Simulation summary

Within r2SCAN, MgHfO3 (P63/mmc, hexagonal) is found to have a volume of 11.3 Å³ per atom.

Within r2SCAN+rVV10, the Cd4Te3S(11-20) surface (R3m, rhombohedral) is found to have a surface energy of 0.35 J/m².